Simulation summary

WMo3SSe7, two-dimensional crystal by r²SCAN -> hole mass (harmonic mean over directions) 0.544 m_e
Al2NP in No. 115 by r²SCAN -> energy of formation -0.90 eV per atom
FeCo6Pt in P4/mmm by PET-OMat-S (machine-learned potential) (remark: without LO-TO splitting) -> top optical phonon 249 cm⁻¹
ZrTiN2 in P-6m2, -0.75% biaxial strain in the (0001) plane by GGA-PBE -> calculated band gap 0.00 eV